DFT results

RPBE run on substitutional Ti on the Ir site at the Σ3 (111)[11̄0] symmetric tilt grain boundary of CsCl-type IrAl, one solute per 0.62 nm² of boundary area (remark: not checked against measurements) finished: segregation energy from a substitutional site in bulk IrAl (negative if bound) (most stable site) = -1.03 eV